Computed values

Within HSE06, the (100) facet of dirhodium trioxide(II) (10.8-Å-thick slab) is found to have a ⟨dNN⟩ of 1.977 angstrom, a separation of the film's two opposite outermost atomic planes of 9.320 angstrom and a minimum nearest-neighbour distance of 1.952 angstrom. The Vac_Bi^× defect in Ga2BiSbO8 [Cmmm, no. 65] (pure-element reservoirs, 48-atom supercell) was studied in PBEsol, where its defect formation energy equals 10.8 eV. The As_Se defect (site 3 of 3) in Si2SSe3 [Cm, no. 8] (site fraction 1/18) was studied in LDA, where its M_tot per cell equals 1 μ_B and its maximum spin magnetic moment on a single atom equals 0.714 μ_B. The Co_Al defect (4-fold site) in brownmillerite C2A (site fraction 1/8) was studied in DD-RSH-CAM, where its computed widest gap in the density of states around EF equals 6.126 eV, its computed E_LUMO − E_HOMO equals 6.126 eV, its M_tot per cell equals 4 μ_B and its maximum spin magnetic moment on a single atom equals 3.313 μ_B. K2Hg2SO3Cl4 [P21/m] was studied in r2SCAN+D4, where its computed widest gap in the density of states around EF equals 2.676 eV and its computed E_LUMO − E_HOMO equals 2.676 eV. Zr2TiS6 [C2/m] was studied in vdW-DF-cx, where its volume equals 21 Å^3/atom. Within PBEsol, the (100) surface of BaCoO3 [Cmcm] (11.4 Å film) is found to have a net magnetic moment μ of 0.3 μB/atom. Within r2SCAN+D3(BJ), RbLi2AcBiSb [C2/m, no. 12] is found to have a volume of 32 Å^3/atom. The Vac_Al^× defect (site 3 of 4) in Al4PAs3 [Pm, no. 6] (pure-element reservoirs, 32-atom supercell) was studied in r²SCAN, where its defect formation energy equals 4.8 eV. Within LDA, the Sb_V^× defect in NbVGe2Sb2 [P4mm, no. 99] (pure-element reservoirs, 24-atom supercell) (remark: doubtful: it includes the strain energy of another functional's geometry) is found to have a defect formation energy of 3.7 eV. The (100) surface of Pt2Pd2Ni5 [C2/m] (10.4 Å film) was studied in PBEsol, where its computed band-gap energy equals 0.0 eV. Within HSE06, Ba4Au3Zn [Pmm2, no. 25] is found to have an electronic DOS in a window of about ±0.4 eV centered on the Fermi energy of 0.635 states/eV per atom. ZnY2GeN4 [Fmm2, no. 42] was studied in r²SCAN, where its volume equals 15 Å^3/atom. La4PtSeTeS [Imma, no. 74] was studied in rMS-RPBEl, where its electronic DOS in a window of about ±0.4 eV centered on the Fermi energy equals 0.680 states/eV per atom. A (100) film of IrO2 (about 9 Å thick, with S for the outermost O) was studied in r²SCAN, where its work function φ equals 5.5 eV. Within PBEsol, YMoN3 [P21/m, no. 11] (remark: without LO-TO splitting) is found to have a highest-frequency Γ mode without LO–TO splitting of 939 cm^-1.